| compound | space group | case | theory | remark | result |
|---|---|---|---|---|---|
| CsCl-type PdCu | - | Ti incorporated on the Pd sublattice (Ti_Pd), 1 in 16 | PBEsol+DMFT | - | maximum dynamically screened moment of a d shell in the paramagnetic state 0.221 μB; max. instantaneous d moment 1.622 μB |
| tetragonal MgCo₃Al₂ | P4/mmm | (110)-oriented surface, 6.1 Å film | PBEsol+DMFT | - | maximum dynamically screened moment of a d shell in the paramagnetic state 0.551 μB; max. instantaneous d moment 1.398 μB; ratio of the quasiparticle effective mass to the band mass 1.959 |
| tetragonal MnPd₁₂Sb₃ | P4/mmm | - | PBEsol+DMFT | - | maximum dynamically screened moment of a d shell in the paramagnetic state 4.160 μB; max. instantaneous d moment 4.230 μB |
| tetragonal Ti₆C₂O | P4₂/mnm | (001)-oriented surface, 9.2 Å film | PBEsol+DMFT | - | maximum dynamically screened moment of a d shell in the paramagnetic state 0.323 μB; max. instantaneous d moment 1.613 μB; ratio of the quasiparticle effective mass to the band mass 1.300 |
| tetragonal MnRh₂Sb | I4/mmm | (100)-oriented surface, 8.2 Å film | PBEsol+DMFT | - | maximum dynamically screened moment of a d shell in the paramagnetic state 4.135 μB; max. instantaneous d moment 4.199 μB |
| hexagonal Ti₃Ir₂Zn₃ | P6̄2m | - | PBEsol+DMFT | - | maximum dynamically screened moment of a d shell in the paramagnetic state 0.155 μB; max. instantaneous d moment 1.630 μB; ratio of the quasiparticle effective mass to the band mass 1.148 |
| rhombohedral CrTi₂NbN₄ | R3m | neutral N vacancy (V_N) (next to 6 Ti), 32-atom cell | PBEsol+DMFT | - | maximum dynamically screened moment of a d shell in the paramagnetic state 2.570 μB; max. instantaneous d moment 2.862 μB |
| tetragonal BaMn₂Bi₂ | I4/mmm | (100)-oriented surface, 4.5 Å film | PBEsol+DMFT | not the ground state | maximum dynamically screened moment of a d shell in the paramagnetic state 3.759 μB; max. instantaneous d moment 3.853 μB |
| tetragonal Fe₂ZnAl | I4̄m2 | (100)-oriented surface, 5.4 Å film | PBEsol+DMFT | - | maximum dynamically screened moment of a d shell in the paramagnetic state 2.364 μB; max. instantaneous d moment 2.603 μB |
| scheelite-type SrMoO4 | I41/a | H substituting for O, 6.25% H | PBEsol+DMFT | - | maximum dynamically screened moment of a d shell in the paramagnetic state 0.885 μB; max. instantaneous d moment 1.695 μB |
| orthorhombic nickel bismuthide | Cmcm | - | PBEsol+DMFT | - | maximum dynamically screened moment of a d shell in the paramagnetic state 0.075 μB; max. instantaneous d moment 0.960 μB; ratio of the quasiparticle effective mass to the band mass 1.333 |
| Hf4TiN5 | I4/m | (110) surface, 10.0 Å film | PBEsol+DMFT | - | maximum dynamically screened moment of a d shell in the paramagnetic state 0.163 μB; max. instantaneous d moment 1.441 μB; ratio of the quasiparticle effective mass to the band mass 1.081 |
| tetragonal Fe₂PtNi | I4/mmm | Al incorporated on the Fe sublattice (Al_Fe), 1 in 16 | PBEsol+DMFT | - | maximum dynamically screened moment of a d shell in the paramagnetic state 2.405 μB; max. instantaneous d moment 2.696 μB |
| tetragonal CrFeRh₁₄ | P4/mmm | neutral Rh vacancy (V_Rh) (site 2 of 5), 32-atom cell | PBEsol+DMFT | - | maximum dynamically screened moment of a d shell in the paramagnetic state 2.443 μB; max. instantaneous d moment 2.771 μB |
| monoclinic CrRh₂Te₄ | C2/m | (001)-oriented surface, 17.8 Å film | PBEsol+DMFT | - | maximum dynamically screened moment of a d shell in the paramagnetic state 3.468 μB; max. instantaneous d moment 3.688 μB |
| monoclinic V₂MnBr₆ | C2/m | - | PBEsol+DMFT | not the ground state | maximum dynamically screened moment of a d shell in the paramagnetic state 4.871 μB; max. instantaneous d moment 4.884 μB |